| crystal | symmetry | functional | result |
|---|---|---|---|
| Y$_2$RhPt | P4/mmm, #123 | r2SCAN | DOS(E$_F$) 0.53 per eV per atom |
| CsRbCdGe | Amm2 | r2SCAN | energy spacing of the two uppermost valence bands 0.53 eV |
| LiBaAlAs2 | C2/m | r2SCAN | VBM-referenced center of mass of the occupied As 4p partial DOS -1.98 eV |
| α-Li$_5$AlO$_4$ | - | r2SCAN | NN Al–O separation 1.76 angstrom; NN Li–O separation 1.90 angstrom |
| K2PtSeS | Imm2 | r2SCAN+rVV10 shifted to the HSE06 gap | refractive index at 589 nm for light polarized along a 2.87; RI at 589 nm (along b) 2.05; RI at 589 nm (along c) 2.48 |
| Ca$_6$NiAg$_2$ | P2$_1$/c, #14 | r2SCAN | average atomic basin volume of calcium from Bader analysis 20.4 Å³; average atomic basin volume of nickel from Bader analysis 41.6 Å³; average atomic basin volume of silver from Bader analysis 57.1 Å³ |
| Fr$_2$KLuCl$_6$ | Fm-3m, #225 | r2SCAN+rVV10 | average atomic basin volume of francium from Bader analysis 45.4 Å³; average atomic basin volume of potassium from Bader analysis 18.9 Å³; average atomic basin volume of lutetium from Bader analysis 12.9 Å³; average atomic basin volume of chlorine from Bader analysis 35.0 Å³ |
| ZnSiN$_2$ | I-42d, #122 | HSE06 | calculated minimum direct band gap 4.76 eV; calculated energy gap including spin-orbit interaction 4.58 eV |